Calculated properties

At the SG4 level, Zn2Ge2Bi3As (C2) shows an average DOS within approximately ±0.2 eV of the Fermi level of 0.080 states/eV per atom.

At the MS-B86bl level, ZrCoPtZn (F-43m) (same cell size and shape as ZrCoNiZn) shows an average DOS within approximately ±0.2 eV of the Fermi level of 0.284 states/eV per atom, an average electron speed at the Fermi level of 4.862 10⁵ m/s, a spin polarization around the Fermi energy of 88.08 % and a maximum site-projected spin moment of 1.212 Bohr magnetons.

According to HSE06, ScCu4Cd (F-43m) has an average DOS within approximately ±0.2 eV of the Fermi level of 0.381 states/eV per atom.

At the LDA level, MoPd2 (I4/mmm) shows an average DOS within approximately ±0.2 eV of the Fermi level of 0.902 states/eV per atom and an average electron speed at the Fermi level of 1.958 10⁵ m/s.

According to r2SCAN+rVV10, CoNiCuAl3 (Amm2) has an average DOS within approximately ±0.2 eV of the Fermi level of 0.463 states/eV per atom.

According to HSE06, MnFeAl2 (P4/mmm) (+1% equibiaxial strain in (100)) has an average DOS within approximately ±0.2 eV of the Fermi level of 0.316 states/eV per atom, a spin polarization around the Fermi energy of -35.68 %, a maximum site-projected spin moment of 3.614 Bohr magnetons, an energy relative to the unstrained structure of -16.14 meV/atom and a mean in-plane stress (negative in compression) of -4.109 GPa.

At the SOGGA level, ordered AuMg0.5Zn0.5 (P4/mmm) shows an average DOS within approximately ±0.2 eV of the Fermi level of 0.234 states/eV per atom, a G_Hill of 30.63 GPa, an isotropic Young's modulus in the Voigt–Reuss–Hill (VRH) scheme of 84.54 GPa, a c11 of 133.6 GPa, a c12 of 112.2 GPa and a c13 of 112.4 GPa.

According to N12, ordered MoAs0.4P0.6 (P-6m2) (same cell size and shape as Ta5As2P3) has an average DOS within approximately ±0.2 eV of the Fermi level of 0.497 states/eV per atom.

At the WC level, HfNbRuZn (I4/mmm) shows an average DOS within approximately ±0.2 eV of the Fermi level of 0.803 states/eV per atom.

At the LDA (VWN) level, ordered Sn0.5Ge0.5 (P-6m2) shows an average DOS within approximately ±0.2 eV of the Fermi level of 0.062 states/eV per atom.

According to rVV10, ordered Hf0.5Ti0.5As0.5P0.5 (P-6m2) has an average DOS within approximately ±0.2 eV of the Fermi level of 0.321 states/eV per atom.

According to r²SCAN, SnGe4C (I-4m2) (3 GPa) has an average DOS within approximately ±0.2 eV of the Fermi level of 0.159 states/eV per atom.

According to r2SCAN+rVV10+SOC, Pb4SiGe3 (R3m) has an average DOS within approximately ±0.2 eV of the Fermi level of 0.372 states/eV per atom.

At the LDA level, Ti2TaAl5 (I4/mmm) shows an average DOS within approximately ±0.2 eV of the Fermi level of 0.606 states/eV per atom.

At the HSE06 level, ScTiAu2 (Pmma) (remark: doubtful: the cell isn't fully relaxed) shows an average DOS within approximately ±0.2 eV of the Fermi level of 0.519 states/eV per atom, a spin polarization around the Fermi energy of -7.04 % and a maximum site-projected spin moment of 1.202 Bohr magnetons.

At the PBEsol level, Ba2Co3S5 (Cmmm) (remark: not the ground state; doubtful: it relaxed to a cell whose proportions differ from the given one's by over 8%) shows an average DOS within approximately ±0.2 eV of the Fermi level of 0.769 states/eV per atom, a spin polarization around the Fermi energy of -54.55 % and a maximum site-projected spin moment of 1.191 Bohr magnetons.

At the r²SCAN level, BaSm2O3 (P-3m1) shows an average DOS within approximately ±0.2 eV of the Fermi level of 0.855 states/eV per atom, a spin polarization around the Fermi energy of 82.42 % and a maximum site-projected spin moment of 5.433 Bohr magnetons.

According to HSE06, Ga5N4As (Imm2) (on the lattice of Al5N4As) has an average DOS within approximately ±0.2 eV of the Fermi level of 0.074 states/eV per atom.

According to rev-vdW-DF2, C49 HfSi2 (+0.5% equibiaxial strain in (010)) has an average DOS within approximately ±0.2 eV of the Fermi level of 0.258 states/eV per atom.

At the r2SCAN+D3(BJ) level, ZrIrCuZn (I-4m2) shows an average DOS within approximately ±0.2 eV of the Fermi level of 0.484 states/eV per atom and an average electron speed at the Fermi level of 3.424 10⁵ m/s.

At the HSE06 level, TiTaCu (P4/nmm) (3 GPa) shows an average DOS within approximately ±0.2 eV of the Fermi level of 0.715 states/eV per atom.

At the MVS level, RhNiCu (P3m1) shows an average DOS within approximately ±0.2 eV of the Fermi level of 0.932 states/eV per atom, an average electron speed at the Fermi level of 3.716 10⁵ m/s, a spin polarization around the Fermi energy of -60.63 % and a maximum site-projected spin moment of 0.817 Bohr magnetons.

According to r²SCAN, Si7C (P-4m2) (15 GPa) has an average DOS within approximately ±0.2 eV of the Fermi level of 0.045 states/eV per atom.

According to BLYP, In3Al2N3As2 (R3m) (remark: doubtful) has an average DOS within approximately ±0.2 eV of the Fermi level of 0.141 states/eV per atom.